Simulation summary

CCSD(T)//ωB97X-D3(BJ) run on gas-phase dissociative ionization e⁻ + BeMe2 → BeMe⁺ + CH3 + 2 e⁻ (remark: not checked against measurements) finished: thermochemical threshold at 0 K = 11.85 eV
rev-vdW-DF2 run on H/Si(100)-(2×1) at 1 ML coverage (one H on each dimerized Si), band of the symmetric C-H stretch of CH3 bonded to C (one mode per cell) at the reacting site after the step Si-H* + Si(nPr)Cl3 → Si-Si(nPr)Cl2* + HCl, supercell cross-section 1.2 nm² (remark: not checked against measurements; the product may have lower forms) finished: integrated IR absorption intensity per cell, polarised along the surface normal = 6.2 km/mol
PBE0-D3(BJ)//ωB97X-D3(BJ) run on gas-phase electron-impact dissociative ionization Cr(CO)4 + e⁻ → CO⁺ + Cr(CO)3 + 2e⁻ (remark: the double hybrid and the other functionals disagree; a ground state's spin is unsure) finished: thermochemical threshold at 0 K = 15.47 eV
r2SCAN on r2SCAN+rVV10 geometries run on Ru(0001) slab with an ordered (2×2) overlayer of O adatoms in threefold hcp positions (¼ monolayer), C atom (bonded to 3 H and Si; one of 2 alike) of intact adsorbed SiMe2Cl2, surface coverage 0.99 nm⁻² (remark: at best metastable, as a reacted form is lower) finished: C Bader charge (ground state) = -0.73 e, final-state Bader charge of C, including the core-hole charge = -1.44 e, Bader electron gain ΔN of the adsorbate in response to core ionization (overestimates the transferred charge) = 0.27
transition-state theory on ωB97M-V//r2SCAN+rVV10 run on α-cristobalite SiO2(101) terminated by 4.9 non-geminal single silanol groups per nm², reaction O-H* + Si(OEt)4 → O-Si(OEt)3* + EtOH (first ligand exchange), periodic surface cell, 1.63 nm² (remark: r2SCAN+rVV10 missed its lab check on barriers) finished: log10[k(100 °C)/s⁻¹], starting from the adsorbed state = -4.8, log10[k(200 °C)/s⁻¹], starting from the adsorbed state = -1.1, log10[k(300 °C)/s⁻¹], starting from the adsorbed state = 1.2, log10[k(400 °C)/s⁻¹], starting from the adsorbed state = 2.9
HSE06 on r2SCAN geometries run on amorphous In2O3, O atom (of a hydroxyl; neighbours In at 2.24 Å (which has 5 O), In at 2.31 Å (6 O), In at 2.44 Å (5 O); H at 0.972 Å; 0.97 Å from the defect) at interstitial H (charge -1; as a hydroxyl; nearest metals In at 2.6 Å, In at 2.7 Å, In at 2.7 Å, In at 3.2 Å and In at 3.2 Å) (remark: such values missed their lab check; a learned potential made the glass; it may ionize in a larger cell; metals trap two of the electrons, and in HSE06 such forms are almost never as stable as charge +1; includes a lasting rearrangement of the glass) finished: ¹⁷O C_Q = -6.24 MHz, electric-field-gradient (EFG) asymmetry η = 0.37
r2SCAN meta-GGA run on amorphous phase of In-Ga-Zn-O with 2:1:1 cation stoichiometry, O atom (bonded to 2 Ga; to 1 In and 2 Ga without the defect; 3.49 Å from the defect) at an O vacancy (charge +2; the missing O was bonded to 1 In and 2 Ga; nearest metals In at 2.1 Å, Ga at 2.6 Å, Ga at 2.7 Å, Zn at 3.2 Å and In at 3.3 Å) (remark: not checked against measurements; a learned potential made the glass; without the cell's charged background, about 0.2 eV higher per unit of positive charge; with the core hole its sign may differ) finished: initial-state ΔBE(O 1s) vs. the O mean in the defect-free film = -0.22 eV, O 1s binding energy shift without final-state effects, relative to the same atom in the absence of the defect = -0.11 eV
r2SCAN + Boltzmann transport with a constant mean free path run on SrNi4Sn2 (I4/mcm, tetragonal), structure optimized with r2SCAN (remark: this method missed its lab check; the bands' parts of the mean Hall coefficient nearly cancel, so unequal scattering could change even its sign) finished: low-field ordinary Hall constant at 295 K for a field applied along the a direction (positive if hole-like) = -0.447 ×10⁻¹⁰ m³/C, RH (ordinary, B → 0, B ∥ c, T = 295 K, negative if electron-like) = -2.09 ×10⁻¹⁰ m³/C, orientation-averaged normal Hall coefficient at 295 K (low field, negative for n-type conduction) = -0.996 ×10⁻¹⁰ m³/C
HSE06 hybrid DFT run on C dangling bond (backed by three Si, a C adatom over a second-layer C) with added H near the interface of SiO2 on the polar faces of 4H-SiC, 0.4 Å into the amorphous SiO2 from interface 1, the Si face (0001) of 4H-SiC against SiO2 (remark: one site in one model; a lower structure may be missing; this method missed its lab check) finished: defect passivation energy (products minus reactants) for a molecular H2 reservoir, with EF midway between the VBM and CBM of 4H-SiC = -1.47 eV
PBEsol ΔSCF on r2SCAN+rVV10 geometries run on β-Si3N4 (0001) facet functionalized with NH2 at 6.0/nm² and NH at 6.0/nm², Al atom (in C2H7AlN; bonded to N and C, and to 3 N of the surface) of the adsorbed product of the step N-AlEt2* + NH3 → N-AlEt(NH2)* + C2H6 (earlier: AlEt3 monomer binds at N-H and loses Et as C2H6), surface coverage 0.67 nm⁻² (remark: not checked against measurements; the product may have lower forms) finished: aluminum 2p3/2 binding energy minus that of aluminum bonded to 3 carbon atoms in gaseous AlEt3 = -2.06 eV
r2SCAN+rVV10 run on hydrogenated a-Si containing 10 atomic percent hydrogen (represented by H12Si108), reaction Si-Si + NH3 → Si-NH2 + H-Si of one molecule with one Si-Si bond, at one 2.45 Å bond picked for a low product, with the attacked Si bonded to 1 H and 3 Si, and the leaving Si to 4 Si at angles of 109°, 119° and 122° to the bond, before the molecule comes (remark: a learned potential made the glass) finished: net charge on the attacked Si by Bader partitioning = 0.44 e, leaving Si Bader charge = 0.04 e
ωB97X-D3(BJ) run on gaseous TaCl3Br, name: bromotrichlorotantalum finished: Hirshfeld charge of the tantalum atom = 0.51 e, Hirshfeld charge q(Cl) per atom = -0.13 e, Hirshfeld charge of the bromine atom = -0.11 e, Hirshfeld spin density on Ta = 0.78, Hirshfeld atomic spin population of each Cl = 0.05, Hirshfeld spin density on Br = 0.06
ωB97M-V/SMD//B3LYP-D4 run on the aqueous cleavage of the Si-Si bond of SiF-Si at a corner of a ten-atom cage cut from silicon and capped with H, as on a (111) face (a cluster model of silicon) by HF2⁻, 3 further explicit waters, etchant at 1 mol/L, associative path (remark: this method missed its lab check) finished: Gibbs free energy barrier at 25 °C (largest rise from the reactants or any preceding minimum) = 84.2 kJ mol⁻¹, base-10 logarithm of the per-bond Eyring rate in s⁻¹ at 25 °C and an etchant concentration of 1 mol L⁻¹ = -2.0, per-bond log_10(k_TST/L mol⁻¹ s⁻¹) at 25 °C in the dilute limit = -2.0
HSE06 hybrid DFT run on Se-site S in free-standing 1T-ZrSe2 single layer (remark: such sites, shapes and spins missed their lab check) finished: spin magnetic moment per supercell, charge state +2 = 0.0 μB, S–Zr bond length to the nearest neighbor (q = +2) = 2.55 Å, Bader charge of the S atom in charge state +2 = -1.14 e, spin magnetic moment per supercell, charge state 0 = 0.0 μB, S–Zr bond length to the nearest neighbor (q = 0) = 2.56 Å, Bader charge of the S atom in charge state 0 = -1.14 e
r2SCAN + Kubo-Greenwood on PBEsol geometries run on dipalladium silicide (Pd2Si) (P-62m, hexagonal), antisite mixing between the sublattices, S_LRO = 0.76, versus 1 for the ordered crystal and 0 for random site occupancy, static ions, orientational average (remark: not checked against measurements; part may come from the host's own distortion; the lattice partly rebuilt itself on relaxing; a cell changed shape, which a film might not allow; not fully relaxed) finished: ρ0 = 136 μΩ cm
optB88-vdW//r2SCAN+rVV10 run on bare TiN(100), reaction [C4H10O3P]* + Ru(chd)(CO)3 → [C4H10O3P]Ru(chd)(CO)2* + CO (Ru(chd)(CO)3 = tricarbonyl(1,3-cyclohexadiene)ruthenium) at a full inhibitor layer of butylphosphonic acid (bound by BuPO3H2 → PC4H10O3* + ½ H2; 5.6 per nm²), 1.78 nm² cell (remark: not checked against measurements; from a constrained structure, not a true saddle; its electronic state is in doubt) finished: transition-state energy relative to the adsorbed state = 8.20 eV
RPBE//r2SCAN+rVV10 run on monolayer MoS2 with 2.9 F per nm² adsorbed, reaction F(g) → F(surface), 1.40 nm^2 surface supercell (remark: not checked against measurements; a rebuilt layer, which a real surface needn't reach; its electronic state is in doubt) finished: average reaction energy from zero to this coverage = -2.15 eV
HSE06 on r2SCAN geometries run on amorphous ternary oxide containing indium and zinc in a mole ratio of 1 to 2, O atom (bonded to 1 In and 3 Zn; 3.56 Å from the defect) at interstitial H (charge +1; as a hydroxyl; nearest metals Zn at 2.4 Å, Zn at 2.6 Å, Zn at 2.6 Å, In at 2.7 Å and Zn at 2.8 Å) (remark: such values missed their lab check; a learned potential made the glass) finished: ¹⁷O C_Q = 3.16 MHz
CCSD(T)//ωB97X-D3(BJ) run on gas-phase dissociative ionization e⁻ + Se(iPr)Cl → SeCl⁺ + iPr + 2 e⁻ (remark: not checked against measurements) finished: thermochemical threshold at 0 K = 11.93 eV
r2SCAN+rVV10 run on wurtzite-structure AlN containing 8.33 at.% beryllium and 8.33 at.% silicon relative to total cations, zero stress, one Al40Be4Si4N48 special quasirandom structure (SQS) finished: Bader charge of Al (average) = 2.50 e, Bader charge of Be (average) = 1.73 e, Bader charge of Si (average) = 3.15 e, Bader charge of N (average) = -2.49 e
r2SCAN + T-matrix and Boltzmann transport run on 4H-carborundum, Zn_{C}, 4H phase, 1×10²⁰ cm⁻³ defects on C h sites, charge state -1, 1 unpaired spin each, without free-carrier scattering, orientationally averaged (remark: this method missed its lab check on dopants that give free carriers; the defect's scattering is probably a little low; leaves out scattering by the defect's spin or reorientation; rough, as its electronic state depends on the k-points) finished: lattice thermal conductivity at room temperature with a boundary scattering length of 20 nm = 21.3 W/mK, lattice thermal conductivity at room temperature with a boundary scattering length of 100 nm = 38.9 W/mK, lattice thermal conductivity at room temperature with a boundary scattering length of 1000 nm = 58.2 W/mK
DD-PBE0 on HSE06 geometries run on alpha-Al2O3 (R-3c), Ga on Al's site, charge -1, spin 1/2, about C3 symmetry, nucleus: O with 3 Al at 1.80 to 1.91 Å and 1 Ga at 2.00 Å, 2.0 Å from the atom with the most spin, mean of 3 alike (remark: this charge is never the stable one) finished: ¹⁷O Fermi contact term = -171 MHz, ¹⁷O anisotropic HFCC A_aniso (A∥ = A_iso + 2A_aniso) = -16.7 MHz, nuclear quadrupole coupling constant of ¹⁷O = 1.98 MHz, atomic spin population (Voronoi partitioning) = 0.110 electrons
rev-vdW-DF2//r2SCAN+rVV10 run on bare Cu(111) slab, reaction Ru(EtCp)2 → C14H17Ru* + H* (by C-H scission; Ru(EtCp)2 = bis(ethylcyclopentadienyl)ruthenium) at a full inhibitor layer of butylphosphonic acid (bound by BuPO3H2 → PC4H10O3* + ½ H2; 5.4 per nm²), simulation cell cross-section 1.48 nm² (remark: not checked against measurements; a surface atom is drawn up, over an unknown barrier; from a constrained structure, not a true saddle) finished: ETS relative to the separated reactants = 2.88 eV, transition-state energy relative to the adsorbed state = 3.41 eV, inhibitor-induced shift in transition-state energy (inhibited minus uninhibited surface, each at its best site) = 2.54 eV
r2SCAN meta-GGA run on P42/nmc tetragonal HfO2 containing 12.5% yttrium and 12.5% tantalum on the metal sites, zero stress, one Hf24Y4Ta4O64 special quasirandom structure (SQS) (remark: not checked against measurements; the tetragonal cell is distorted, and is tetragonal only on average) finished: calculated VBM–CBM gap (counting any defect levels) = 4.28 eV
LAK on r2SCAN geometries run on low-density a-InGaZnO4 model with ρ = 4.75 g·cm⁻³, Ga atom (bonded to 4 O at 1.80 to 1.90 Å), defect-free quenched configuration #2 (remark: such values missed their lab check; a learned potential made the glass) finished: nuclear quadrupole coupling constant C_Q of ⁷¹Ga = 20.1 MHz
scalar-relativistic r2SCAN run on an isolated pair of neutral P and Ir atoms, lowest electronic state found, spin-unrestricted finished: ⟨S^2⟩ at 1.2 Å separation = 0.00, ⟨S^2⟩ at 1.3 Å separation = 0.00, ⟨S^2⟩ at 1.4 Å separation = 0.00, ⟨S^2⟩ at 1.5 Å separation = 0.00, ⟨S^2⟩ at 1.6 Å separation = 0.00, ⟨S^2⟩ at 1.8 Å separation = 0.00
ωB97X-D3(BJ) run on gaseous Mo(CO)5(N2)⁺, doublet, cation of: pentacarbonyl(dinitrogen)molybdenum finished: highest spin population of a single coordinated CO from Hirshfeld analysis = 0.10, Hirshfeld spin population on the dinitrogen ligand = 0.05
PBEsol on rescaled r2SCAN geometries run on nickel disilicide (NiSi2) (Fm-3m, cubic), freestanding 0.47-nm-diameter nanowire oriented along the [110] direction, Ni2Si3 per period, 5 atoms in total (remark: this method missed its lab check on elements' work functions) finished: WF = 4.59 eV
ωB97M-V//ωB97X-D3(BJ) run on the gas-phase dissociation Ir(SiH3)(CO)4⁺ → Ir(CO)4⁺ + SiH3 (remark: not checked against measurements) finished: E_diss at 0 K = 1.91 eV
ωB97M-V/SMD//B3LYP-D4 run on Si–Si bond oxidation in Si(SiH3)F2-SiH3 (Si cluster model) by aqueous HO2⁻, 1 M etchant, +3 explicit H2O, multi-step oxidation (remark: this method missed its lab check) finished: electronic energy of the fourth transition state relative to the separated reactants (Si-O forms, Si-Si breaks, O-O breaks and H transfer) = -77.4 kJ/mol, electronic energy of the post-reactive complex measured from the reactants at infinite separation = -670.8 kJ mol⁻¹
rev-vdW-DF2 run on gaseous AlC2H8N in the saturated vapor over solid Al3(NMe2)3H6, molecular crystal in the P21/c structure, primitive cell of 4 formula units (remark: this method missed its lab check on differences between like compounds; melting and decomposition are ignored; this method overstates metal-organics' vapor pressures, on average over tenfold; this functional's sublimation energies depend on the pseudopotentials) finished: mole fraction at the temperature giving a vapor pressure of 1 Torr = 1.5e-06
ωB97M-V//ωB97X-D3(BJ) run on formation of the loosely bound complex CH2ICH2⁻ and a free H atom by DEA to C2H5I in the gas phase, parent molecule: iodoethane (remark: not checked against measurements) finished: thermochemical threshold at 0 K = 0.74 eV